DFT results

B$_2$Al$_4$P$_3$Sb$_3$ (P$\bar{4}$m2) | N12-SX | theoretical E$_g$^dir: 0.510 eV